HSE06 + one-dimensional multiphonon theory gives Rh on Hf's site in monoclinic HfO2 (P21/c) (net spin 0 μB at charge -3 and 1 μB at charge -4, in a metastable form at charge -3) (remark: a lower electronic state was found; one charge is never the lowest (negative U); the repulsion is overstated; depends on where the coupling is taken; such values missed their lab check badly, and real capture can be far faster) a direct multiphonon electron capture cross-section at 300 K, charge state -3 of 2.2e-22 cm², a direct multiphonon electron capture cross-section at 150 K, charge state -3 of 2.8e-24 cm², a direct multiphonon electron capture cross-section at 450 K, charge state -3 of 1.7e-21 cm², a direct multiphonon rate coefficient for electron capture at T = 300 K into the defect with initial charge q = -3 of 2e-15 cm³/s and an E_σ for electron capture near 300 K, initial charge state q = -3 of 0.14 eV.